1. GaPO4 (C2), temperature: 1200: PET-MAD corrected by r2SCAN mean linear thermal expansion from 300 K to 1200 K in dynamics under a potential corrected by DFT 6.2 10⁻⁶/K, size of the mean linear thermal expansion from 300 to 1200 K 6.2 10⁻⁶/K
2. ThSiO4 (I41/amd), temperature: 1200: PET-MAD corrected by r2SCAN, by classical dynamics mean linear thermal expansion from 300 K to 1200 K in dynamics under a potential corrected by DFT 4.5 10⁻⁶/K
3. TmCuW2O8 (P-1), temperature: 1200: PET-OMat corrected by r2SCAN, by classical dynamics mean linear thermal expansion from 300 K to 1200 K in dynamics under a potential corrected by DFT 7.0 10⁻⁶/K
4. Co2V4O13 (C2/m), temperature: 1200: PET-MAD corrected by r2SCAN+U mean linear thermal expansion from 300 K to 1200 K in dynamics under a potential corrected by DFT 5.7 10⁻⁶/K, largest less least expansion among the cell's axes, from 300 K to 1200 K, in dynamics under a potential corrected by DFT 7.7 10⁻⁶/K, size of the mean linear thermal expansion from 300 to 1200 K 5.7 10⁻⁶/K
5. ThTiO4 (I41/amd), temperature: 1200: PET-MAD corrected by r2SCAN, by classical dynamics mean linear thermal expansion from 300 K to 1200 K in dynamics under a potential corrected by DFT 4.3 10⁻⁶/K
6. berlinite (AlPO4) (P3_121): PET-MAD corrected by r2SCAN mean linear thermal expansion from 300 K to 1200 K in dynamics under a potential corrected by DFT 14.5 10⁻⁶/K, size of the mean linear thermal expansion from 300 to 1200 K 14.5 10⁻⁶/K
7. TlTaO3 (Fd-3m): PET-MAD corrected by r2SCAN mean linear thermal expansion from 300 K to 1200 K in dynamics under a potential corrected by DFT 8.6 10⁻⁶/K, size of the mean linear thermal expansion from 300 to 1200 K 8.6 10⁻⁶/K, largest less least expansion among the cell's axes, from 300 K to 1200 K, in dynamics under a potential corrected by DFT 0.0 10⁻⁶/K
8. Sr2LaTa3O11 (Immm): PET-MAD corrected by r2SCAN mean linear thermal expansion from 300 K to 1200 K in dynamics under a potential corrected by DFT 10.5 10⁻⁶/K, size of the mean linear thermal expansion from 300 to 1200 K 10.5 10⁻⁶/K
9. NeSi3O6 (R-3m), temperature: 1200: PET-MAD corrected by r2SCAN mean linear thermal expansion from 300 K to 1200 K in dynamics under a potential corrected by DFT 2.5 10⁻⁶/K, largest less least expansion among the cell's axes, from 300 K to 1200 K, in dynamics under a potential corrected by DFT 0.9 10⁻⁶/K, size of the mean linear thermal expansion from 300 to 1200 K 2.5 10⁻⁶/K
10. SmVO4 (P6_222), temperature: 1200: PET-OMat corrected by r2SCAN, by classical dynamics mean linear thermal expansion from 300 K to 1200 K in dynamics under a potential corrected by DFT 4.6 10⁻⁶/K